Te2O5 [P21], temperature: 300
functional: HSE
maximum directional lattice thermal conductivity κ_lat at T = 300 K (BTE with HSE06 force constants): 8.13 W/(m·K)
orientation-averaged phonon thermal conductivity at 300 K excluding phonon-isotope scattering (BTE with the HSE06 hybrid functional): 5.89 W/(m·K)
four-phonon scattering fraction for heat-carrying phonons at 300 K (BTE, HSE06): 11.9 %
Λ50 at 300 K (phonon BTE, HSE06): 36.6 nm
κL along a at 300 K (HSE06, BTE): 6.76 W/(m·K)
bb component of the lattice thermal conductivity tensor at 300 K (BTE with HSE06 force constants): 8.13 W/(m·K)

Mg3H4O [R-3m]
functional: r2SCAN+rVV10
volume per atom: 10.4 Å^3/atom

ordered Hf2BeGe0.5Si0.5Te [Pmm2]
functional: r2SCAN+rVV10
B0: 127 GPa

Zr2Si3 [Pmmn]
functional: r²SCAN
B0: 136 GPa

LiCo(PO4)F [P-1]
functional: r2SCAN+U
maximum local magnetic moment: 3.07 μB
magnetization: 0.00 T
E(lowest non-FM order) − E(FM): -38 meV per magnetic atom

copper(I) sulfate (Cu2SO4) [Fddd], element: O, hole: whole
functional: r²SCAN
ΔE (1st peak − 1st inflection point): 2.8 eV

SrZnGaSi5As2 [P-3m1]
functional: r²SCAN
shear modulus μ: 54 GPa
E: 131 GPa

Cu3ZnTe4 [I-42m]
functional: r2SCAN+rVV10
formation energy: -0.14 eV/atom

SrCaScN2 [P3m1], spin-orbit: if heavy
functional: r²SCAN
r2SCAN resistivity of a square wire of width 8 nm at 300 K, including any spin-orbit correction: 24.1 μΩ-cm

Er2HfS5 [Pnma]
functional: r2SCAN+rVV10
shear modulus μ: 54 GPa
E: 136 GPa

cubic perovskite KOsO3
functional: r²SCAN
B0: 213 GPa

Sr4BiO7 [P21]
functional: r²SCAN
B0: 87 GPa

ZrNbB4 [P6/mmm]
functional: r²SCAN
volume per atom: 9.7 Å^3/atom

LuMgHf2N4 [Imma]
functional: GGA-PBEsol
computed VBM–CBM gap: 0.00 eV

trifluorosulfonium tetrafluoroborate ((SF3)(BF4)) [Pnma], element: S
functional: BSE on r2SCAN
BSE core-exciton binding energy of the first S K-edge peak: 7.6 eV
S K-edge linear dichroism: 2.02 Mb

TiTaVO6 [Pc]
functional: Boltzmann equation in r2SCAN+U
κC/(κP + κC) at T = 300 K (r2SCAN+U phonon BTE): 17.98 %
r2SCAN+U average phonon linewidth-to-frequency ratio at 300 K: 2.4 %

ordered K0.5Na0.5InO2 [R-3m], wavelength: 248, thickness: 2000, diameter: 50, bias: 3, gap: HSE06, bands: semilocal, hole mobility: 1
functional: a device simulation on DFT inputs
remark: with an input set by hand
hole mobility in the photodiode: 1.0 cm2/V·s

PbFCl-type terbium oxychloride
functional: HSE
remark: 4f levels left out
computed direct gap Eg^dir: 6.42 eV

AgHg2AlTe4 [I-42m]
functional: HSE
total magnetic moment per atom: 0.00 μB per atom

HfTa3Ge4As3Se [P4mm]
functional: r²SCAN
total magnetic moment per atom: 0.00 μB per atom

NiPd3O4 [Pnnm], temperature: 300
functional: HSE
four-phonon scattering fraction for heat-carrying phonons at 300 K (BTE, HSE06): 11.4 %
Λ50 at 300 K (phonon BTE, HSE06): 212.2 nm
relative increase in HSE06 κph at T = 300 K with all elements monoisotopic: 8.9 %

Y3C2Cl [P-3m1], wavelength: 850, thickness: 600, diameter: 5, bias: 1.2, gap: HSE06, bands: hse06
functional: a photodiode's simulation (drift-diffusion, with HSE06's gap and carriers and r2SCAN's spectrum)
photodiode 3 dB bandwidth: 13.24 GHz
QE at 850 nm: 100 %
bandwidth-efficiency product: 13.23 GHz
photocurrent density at saturation: 14109.6 A/cm²

Li2Cu5S5 [P63/mmc]
functional: r2SCAN, from the optical spectrum
plasma frequency ωp of the free electrons: 3.18 eV

Mg3CdSb4 [P21]
functional: r2SCAN+rVV10
volume per atom: 28.4 Å^3/atom

CsCoO2 [Cmcm]
functional: r2SCAN+U
total magnetic moment per atom: 0.00 μB per atom

LiCuSb [P3m1], spin-paired calculation
functional: r²SCAN
calculated density: 5.94 g cm⁻³
D(EF): 0.186 per eV per atom

KNaLiP9 [P1], temperature: 300
functional: Boltzmann equation in PET-MAD, on a structure that the potential relaxed and DFT didn't
κC/(κP + κC) at 300 K (phonon BTE, ML potential): 61.15 %
fractional four-phonon scattering rate Γ4/Γ_tot of heat-carrying phonons at 300 K from the Boltzmann transport equation (BTE) using an ML interatomic potential: 18.0 %
MLIP-BTE mean free path Λ50 at 50% thermal conductivity accumulation at 300 K: 4.0 nm
κ_lat (a axis, 300 K, MLIP-BTE): 0.31 W/(m·K)
κph,b (300 K, MLIP + BTE): 0.27 W/(m·K)
κL,c(300 K) from MLIP + phonon BTE: 0.31 W/(m·K)

Ba3Ir2O9 [P63/mmc]
functional: r²SCAN
decomposition energy (negative if stable): -28 meV per atom

SiC [R-3m], temperature: 900, bands: hse06, carriers: holes, doping: 19
functional: AMSET without the carriers' screening of phonons (r2SCAN's bands fitted to HSE06's, with spin-orbit coupling)
Seebeck coefficient calculated with AMSET at 900 K and a hole concentration of 10¹⁹ cm⁻³: 398 uV/K
p-type PF_max (AMSET, 900 K): 29.8 μW/(cm K²)
AMSET best-axis power factor S²σ at optimal hole doping at 900 K: 30.8 μW/(cm K²)
p-type power factor anisotropy at 900 K (AMSET, best-axis peak over worst-axis value at the same doping): 1.1
maximum p-type thermoelectric figure of merit at 900 K (assumed κL): 1.37

La3BiThO4Te [P4mm], temperature: 300, mass of: O, mass: 13.0
functional: Boltzmann equation in r2SCAN, with O's mass set to 13
r2SCAN Boltzmann-transport lattice thermal conductivity κ_lat at 300 K, averaged over x, y and z, with the mass of one element artificially changed: 6.21 W/(m·K)
phonon thermal conductivity κph in the highest-κ direction at 300 K, from the Boltzmann equation with r2SCAN and a modified mass for one element: 8.09 W/(m·K)
lattice thermal conductivity along the least conductive direction at 300 K (BTE, r2SCAN, one element's atomic mass modified): 2.45 W/(m·K)
lattice thermal conductivity anisotropy κ_max/κ_min at 300 K with one element's mass changed (BTE, r2SCAN): 3.30
isotopically pure average lattice thermal conductivity at 300 K (r2SCAN, BTE, one element's mass changed): 6.27 W/(m·K)
average phonon linewidth-to-frequency ratio at 300 K from the r2SCAN Boltzmann transport equation with the mass of one element modified: 1.45 %

LiMgMn2GeAs(101) surface [Pmm2]
functional: r²SCAN
E_surf: 0.68 J/m^2

Ba3Ru2O10 [Cm]
functional: r²SCAN
remark: the magnetic order is undecided
maximum local magnetic moment: 0.43 μB
magnetization: 0.06 T
E(lowest non-FM order) − E(FM): 0.0 meV per magnetic atom